Calculated properties

cadmium(II) telluride [No. 216] (hydrostatic tensile loading) was studied in DFT-r2SCAN (remark: past the first instability in r2SCAN), where its stress under hydrostatic tension at 12% mean linear strain equals 6.18 GPa, its stress under hydrostatic tension at 14% mean linear strain equals 6.29 GPa, its stress under hydrostatic tension at 16% mean linear strain equals 6.27 GPa, its stress under hydrostatic tension at 18% mean linear strain equals 6.16 GPa and its stress under hydrostatic tension at 20% mean linear strain equals 5.99 GPa.
Within DFT-r2SCAN, CoAl [Pm-3m] (in hydrostatic tension) (remark: run without spin, though a magnetic state lies lower at the highest stress) is found to have a stress under hydrostatic tension at 0.8% mean linear strain of 4.62 GPa, a stress under hydrostatic tension at 2% mean linear strain of 10.5 GPa, a stress under hydrostatic tension at 4% mean linear strain of 18.4 GPa, a stress under hydrostatic tension at 6% mean linear strain of 24.2 GPa, a stress under hydrostatic tension at 8% mean linear strain of 28.2 GPa and a stress under hydrostatic tension at 10% mean linear strain of 31.0 GPa.